Calculations on Nd3CuSnS7(11-20) surface [P6_3] (top layer Nd, then a half layer of Nd and 2 S, from the bulk band edges) with HSE06 (remark: 4f levels left out) yield an ionization potential of 4.54 eV.
With r²SCAN with HSE06 band edges, we obtain for a substitutional fluorine impurity at the oxygen site in Zr3O3N2 [Cm] (at (0.9, 0, 0.55), Wyckoff 2a) a (+/0) charge transition level above the VBM of 3.84 eV and a (+/0) charge transition level below the CBM of 0.04 eV.
Calculations on a substitutional indium impurity at the cadmium site in CsCdP3O9 [Pnma] with DD-RSH-CAM yield a (+/-) charge transition level above the VBM of 7.31 eV and a (+/-) charge transition level below the CBM of 2.25 eV.
Calculations on SrV6O11(0001) surface [P6_3/mmc] (top layer V, then 4 O and, on the other side, top layer SrVO3, then V) with r2SCAN yield a mean surface excess energy per unit area of 0.94 J m⁻² and an average tensile surface stress (τ11 + τ22)/2 of 0.2 N/m.
With r²SCAN+U, we obtain for the (001) surface of Bi2InCrO6 [P21/c] (ending in BiO over O) an E_CBM − ESS (lowest unoccupied surface state) of 0.31 eV and a scalar surface stress ½ Tr f (positive if tensile) of 2.3 N/m.
With r²SCAN+rVV10, we obtain for the (100) surface of BaAg2SiSe4 [I-42m] (ending in 2 Se over BaAg2Si) an outward displacement of the outermost Se atoms relative to the slab centre of 0.12 Å.
Calculations on TiSnO3 [P21/m] with r²SCAN+rVV10 yield an ionisation energy I of the free-standing layer of 6.07 eV, a χ (monolayer) of 3.21 eV, a monolayer thickness between outermost atomic centers of 4.75 Å, a stacking period per layer in the parent crystal of 5.73 Å and a distance of closest approach between atoms of different layers of 2.75 Å.
Calculations on a hole trapped by its own lattice distortion in 6H-Ba4Ta2O9 [P6_3/m] with r2SCAN yield an energy gain of the trapped state over the delocalized state of 0.89 eV, a level position above the VBM of 2.40 eV and a strain energy of the distorted lattice of 1.51 eV.
Calculations on a substitutional lithium impurity at the strontium site in Sr5Ga6O14 [P2_1/c] (Wyckoff site 4e at 0.16, 0.09, 0.47, growth conditions giving the lowest defect formation energy) with r²SCAN with HSE06 band edges (remark: further charges may be stable) yield a defect formation energy E^f for a mid-gap Fermi level of 0.03 eV.
Calculations on a substitutional praseodymium impurity at the indium site in InGa7O12 [P-1] (at the defect's most favorable μ limit) with r²SCAN with HSE06 band edges yield a defect formation energy E^f for a mid-gap Fermi level of 1.50 eV.
With r²SCAN+rVV10, we obtain for a hole trapped by its own lattice distortion in Cs2Te2 [Pbam] (remark: no self-trapped carrier was found) an energy gain of the trapped state over the delocalized state of 0.00 eV.
Calculations on a substitutional hafnium impurity at the indium site in bixbyite indium(III) oxide (on the 24d position, fractional coordinates 0.28, 0, 0.25) with HSE06 (remark: further charges may be stable) yield a (+/0) charge transition level above the VBM of 2.57 eV and a (+/0) charge transition level below the CBM of 0.03 eV.
With DD-RSH-CAM, we obtain for hydrogen at an interstitial site in orthorhombic yttrium orthoaluminate a (+/-) charge transition level above the VBM of 5.71 eV and a (+/-) charge transition level below the CBM of 3.22 eV.
With HSE06, we obtain for the yttrium self-interstitial in Y2ScN3 [P-3m1] (remark: further charges may be stable) a (3+/2+) charge transition level above the VBM of 0.99 eV, a (3+/2+) charge transition level below the CBM of 0.00 eV, a (2+/+) charge transition level above the VBM of 0.99 eV, a (2+/+) charge transition level below the CBM of 0.00 eV, a (+/0) charge transition level above the VBM of 0.99 eV and a (+/0) charge transition level below the CBM of 0.00 eV.
Calculations on a randomly substituted solid solution of Sr0.25Ca0.75Ta2O6 [Pnma] with HSE06 yield a theoretical band gap including spin-orbit coupling of 5.05 eV and a theoretical bowing constant of the band gap of -0.02 eV.
Calculations on F on O's site next to Ga on Hf's site in HfZrO4 [Pc] (an ordered alloy) with r2SCAN (remark: the host may rearrange around F_O–Ga_Hf(-2)) yield a binding energy for F_O (q = -1) + Ga_Hf (q = -1) → (F_O–Ga_Hf) (q = -2) (> 0 is attractive) of 1.02 eV.